First-principles data

N2O(ads) → NO(ads) + N(ads) on Ru(0001) at an O precoverage of 9.8 nm⁻² (1.02 nm² cell) was studied in harmonic transition-state theory on optB88-vdW//rev-vdW-DF2 (remark: the same calculation in rev-vdW-DF2 missed its lab check on clean surfaces' barriers; the barrier may be too high, as the path starts above the reactants' lowest state), where its log₁₀ of the forward rate constant k_f (s⁻¹) at 200 °C equals 3.3, its log₁₀ of the forward rate constant k_f (s⁻¹) at 300 °C equals 4.8, its log₁₀ of the forward rate constant k_f (s⁻¹) at 400 °C equals 5.9, its log₁₀(k_−1/s⁻¹), reverse step, per site with θ = 1 for each reacting adsorbate, T = 300 °C equals -2.1 and its log10 γ (reaction probability per gas-phase collision with the surface, no blocking by the layer, 300 °C) equals -4.7.

Within harmonic transition-state theory on r2SCAN+rVV10//rev-vdW-DF2, the reaction Rh(C2H4)2(Cp)* → Rh(C2H4)2* + (Cp)* on Rh(111) precovered with 5.1 H per nm² (1.57 nm² cell) (remark: the same calculation in rev-vdW-DF2 missed its lab check on clean surfaces' barriers; the path may rise further; only an estimate, as no saddle converged; the slab's lower magnetic state isn't used; may be too fast, as any rise to the separated fragments isn't counted) is found to have a log₁₀ of the forward rate constant k_f (s⁻¹) at 200 °C of 5.5, a log₁₀ of the forward rate constant k_f (s⁻¹) at 300 °C of 6.8 and a log₁₀ of the forward rate constant k_f (s⁻¹) at 400 °C of 7.6.

MoO2Br2(ads) → MoOBr2(ads) + O(ads) on Mo(321) at a B precoverage of 16.2 nm⁻² (1.11 nm² cell) was studied in harmonic transition-state theory on rev-vdW-DF2 (remark: this method missed its lab check on clean surfaces' barriers; it may split as it lands; the barrier may be too high, as the path starts above the reactants' lowest state; the surface itself rearranges; the layer rearranges into a higher form than its reference, and a lower one may exist; the search may have missed a lower arrangement of the layer; a lower path, on which other bonds change too, may exist; may be too fast, as any rise to the separated fragments isn't counted; further bonds break past the saddle), where its log₁₀ of the forward rate constant k_f (s⁻¹) at 200 °C equals 3.8, its log₁₀ of the forward rate constant k_f (s⁻¹) at 300 °C equals 5.5 and its log₁₀ of the forward rate constant k_f (s⁻¹) at 400 °C equals 6.7.

the surface step SiH3OC(CH3)(CHC(CH3)(O))* → SiH2OC(CH3)(CHC(CH3)(O))* + H* on the Ir(100) surface was studied in harmonic transition-state theory on rev-vdW-DF2 (remark: this method missed its lab check on barriers; a lower, chelated state may have been missed; it probably has a faster way to split; the saddle is mainly another motion than the bond's breaking), where its log₁₀ of the forward rate constant k_f (s⁻¹) at 200 °C equals 11.0, its log₁₀ of the forward rate constant k_f (s⁻¹) at 300 °C equals 11.2 and its log₁₀ of the forward rate constant k_f (s⁻¹) at 400 °C equals 11.4.